First-principles data

1. AlNTi₃ [Cmcm]: SevenNet-0 (machine-learned potential) shear modulus (Hill average) 51.42 GPa, Young's modulus (Hill average) 136.2 GPa, Poisson's ratio (Hill average) 0.325, longitudinal speed of sound in a polycrystal 6.775 km/s, transverse speed of sound in a polycrystal 3.450 km/s, elastic Debye temperature 475.4 K
2. CaRu₄Y₅ [P4/mmm]: MACE-MPA-0 (machine-learned potential) shear modulus (Hill average) 35.89 GPa, Young's modulus (Hill average) 91.39 GPa, elastic constant C11 165.4 GPa, elastic constant C12 27.01 GPa, elastic constant C13 32.14 GPa, elastic constant C33 102.8 GPa